When gaseous SiH2(NMe2) (name: (dimethylamido)dihydridosilicon) is calculated with ωB97M-V//ωB97X-D3(BJ), the cation relaxation energy (E_relaxed − E_neutral geometry) is -0.87 eV and the ΔE_relax (anion, neutral geometry → anion geometry) is -0.69 eV.
We ran r2SCAN+rVV10 on (ethylcyclopentadienyl)(pyrrolyl)ruthenium adsorbed on methylated amorphous SiO2 with 2.8 Si-CH3/nm² and 1.4 OH/nm² (model of SiOCH) (1.45 nm² cell) (remark: one patch of a glass that a learned potential made; the slab may have a lower form) and found that its shortest N–H distance between the molecule and the surface (N in the molecule, H in the surface) is 1.65 angstrom and its net charge of the adsorbed molecule by Bader charge analysis is 0.07 e.
When an O atom (neighbours Zn at 1.92 Å (which has 4 O), Zn at 1.94 Å (4 O), In at 2.01 Å (4 O); 3.12 Å from the defect) at an O vacancy (charge +2; the missing O was bonded to 3 In; nearest metals In at 2.5 Å, In at 2.5 Å, In at 2.5 Å, In at 3.3 Å and Zn at 3.4 Å) in non-crystalline In–Ga–Zn oxide with [In]:[Ga]:[Zn] = 2:1:2 is calculated with r2SCAN ΔSCF (remark: not checked against measurements; a learned potential made the glass; includes a lasting rearrangement of the glass; without the cell's charged background, about 0.2 eV higher per unit of positive charge), the EB(O 1s) − ⟨EB(O 1s, defect-free film)⟩ is 0.05 eV.
When a pair made of a silicon vacancy and germanium at a substitutional site in c-Si (charge +1, spin 1/2, about Cs symmetry, nucleus: Si with 3 Si at 2.34 Å, with the most spin) is calculated with HSE (remark: sensitive to the k-mesh; rough, as it's sensitive to the k-mesh; the isotropic part lacks core polarization), the smallest-magnitude principal value of the ²⁹Si hyperfine tensor is -285 MHz, the ²⁹Si A-tensor principal component of second-largest magnitude is -285 MHz and the ²⁹Si HF tensor principal value Aii (largest in magnitude) is -453 MHz.
We ran r2SCAN+rVV10 on the removal of one surface atom as Ir(g) on Ir(111) slab, initially bare, with S surface coverage of 5.2 atoms per square nanometre (0.76 nm² cell) (remark: not checked against measurements; an upper bound) and found that its lowest removal energy found among the sites, with any ligands supplied by the surface is 9.48 eV.
We ran r²SCAN on aluminum at an interstitial site in monoclinic ZrO2 (remark: a lower state may be missing) and found that its number of unpaired electrons in the +3 charge state is 0.0, its number of unpaired electrons in the +2 charge state is 1 and its number of unpaired electrons in the +1 charge state is 0.0.
When one CO molecule in amorphous SiBCN with 8% H (modelled as Si28B24N54C8H10) (at one cell's bottleneck, in a ring of 8 Si, 3 B and 11 N atoms, centred 2 Å from the nearest atom of the undisturbed glass, closest contact O to H 2.20 Å) is calculated with r2SCAN+rVV10 (remark: not checked against measurements; the glass is a bond-switching model; for the intact gas, which may also react with the glass), the ETS − E_gas for permeation (TS: highest point of the easiest path through the glass, gas: free-gas reference state) is 0.98 eV and the zero-point contribution to the permeation barrier is 0.05 eV.
We ran r2SCAN + spin-orbit coupling + Boltzmann transport on Ru2B3 in P63/mmc (remark: the same calculation in r2SCAN missed its lab check) and found that its phonon-limited electron mean free path at 295 K along the a axis, calculated as ρλ divided by the phonon-limited resistivity is 30.7 nm, its λc at 295 K, electron mean free path from (ρλ)_c/ρph,c is 23.1 nm, its a-axis electron mean free path at 295 K (current-weighted average) is 33.9 nm and its current-weighted electron MFP along c at 295 K is 25.4 nm.
When a cobalt-on-carbon substitution in MoC in P-6m2 (rich limits set by the pure elements or spontaneous vacancies, ignoring other compounds) is calculated with RPBE on r2SCAN geometries (remark: not checked against measurements), the heat of solution of bulk cobalt at the Mo-rich limit is 4.41 eV and the heat of solution of bulk cobalt at the C-rich limit is 4.78 eV.
We ran HSE06 on r2SCAN geometries on an O atom (bonded to 2 In and 1 Zn; 3.72 Å from the defect) at an O vacancy holding one H (charge +1; as H on metal; the missing O was bonded to 2 In and 1 Ga; nearest metals Ga at 1.9 Å, In at 2.0 Å, In at 2.4 Å, Ga at 3.3 Å and Zn at 3.4 Å) in amorphous phase of InGaZnO4 (3 K/ps quench) (remark: such values missed their lab check; a learned potential made the glass) and found that its nuclear quadrupole coupling constant C_Q of ¹⁷O is 4.85 MHz.
We ran HSE06+D3(BJ)//r2SCAN+rVV10 on a 6-atom Ni cluster on monolayer WSe2 (lowest form found, unreacted with the surface) (remark: the same calculation in r2SCAN+rVV10 missed its lab check) and found that its average adatom–adatom binding energy per atom of the cluster, isolated-adatom reference (positive = attractive) is 0.39 eV and its per-atom atomisation energy of the adsorbed cluster into gas-phase atoms, leaving the clean slab is 2.31 eV.
We ran r²SCAN on an O atom (bonded to 4 In at 2.12 to 2.25 Å) in amorphous indium-gallium oxide (3:1 In:Ga) (defect-free, quenched sample 1) (remark: such values missed their lab check; a learned potential made the glass) and found that its nuclear quadrupole coupling constant C_Q of ¹⁷O is 1.53 MHz and its quadrupolar asymmetry parameter ηQ is 0.68.
We ran GGA-PBEsol on tetragonal MoSi2(110)/TiN(111) CSL heterointerface (Ti-terminated TiN) with interstitial N (one solute atom per 0.71 nm², matched at 4:9 surface cells, rotated by 0.1°, TiN strained by 0.9% and 0.6%) (remark: not checked against measurements; an idealized interface, with no sites tried inside the TiN) and found that its interstitial segregation energy from bulk MoSi2 at the lowest-energy segregation site (negative if exothermic) is -3.51 eV.
When Rh(CH2CHCH2)2* ⟶ Rh(CH2CHCH2)(CH2CCH2)* + H* at the Si-terminated (011) facet of RhSi (MnP structure type, lattice constants b < a < c) is calculated with r2SCAN+rVV10//rev-vdW-DF2 (remark: the same calculation in rev-vdW-DF2 missed its lab check; the barrier may be too low, as DFT didn't follow the whole path), the forward activation barrier from the adsorbed reactant is 1.15 eV.
When SnNi2Y2 in Immm (r2SCAN structure, axes a < b < c) is calculated with r2SCAN + Boltzmann transport with a constant relaxation time (remark: this method missed its lab check on Hall coefficients for a constant mean free path; a component's sign depends on the scattering that is assumed), the low-field ordinary Hall constant at 295 K for a field applied along the a direction (positive if hole-like) is -4.16 ×10⁻¹⁰ m³/C, the ordinary RH at 295 K (H ∥ b, low-field limit, negative if electron-like) is -3.49 ×10⁻¹⁰ m³/C, the RH (ordinary, B → 0, B ∥ c, T = 295 K, negative if electron-like) is -0.740 ×10⁻¹⁰ m³/C and the direction-averaged ordinary low-field Hall coefficient RH at 295 K (negative for electrons) is -2.80 ×10⁻¹⁰ m³/C.
When the reaction HfCp(NMe2)3 → C11H22HfN3* + H* (by C-H scission; HfCp(NMe2)3 = (cyclopentadienyl)tris(dimethylamido)hafnium) at a full inhibitor layer of acetylacetone (enol) (bound by Hacac → C5H7O2* + ½ H2; 2.7 per nm²) on bare Cu(111) (1.48 nm² cell, gas at 10 Pa) is calculated with transition-state theory on optB88-vdW//r2SCAN+rVV10 (remark: not checked against measurements; the inhibitors move aside, over an unknown barrier; with estimated vibrations), the Arrhenius activation energy for reaction from the adsorbed state (250 °C) is 1.29 eV, the log10 of the forward rate constant from the adsorbed state (s⁻¹) at 250 °C is 0.3 and the log10 of the reactive uptake coefficient at 250 °C is -10.1.